Calculated properties

| Compound | Symmetry | Method | Bulk modulus B<sub>0</sub> [GPa] |
|---|---|---|---|
| Sr<sub>3</sub>PbS<sub>4</sub> | Pm-3m | LDA | 61 |
| Nb3W2 | I4/mmm | HSE06 | 233 |
| Cs4KCuO2S | P4/mmm | PBEsol | 23 |
| YAuC2 | Amm2 | MACE-MPA-0 (machine-learned potential) | 109 |
| LaAgCuGa3 | P-6m2 | PBEsol | 94 |
| FeGeN<sub>2</sub> | P6<sub>3</sub>/mmc | PBEsol | 206 |
| Mo<sub>3</sub>RhAl<sub>4</sub> | Cmmm | PBEsol | 187 |
| BaScCuTe<sub>3</sub> | Cmcm | PBEsol | 44 |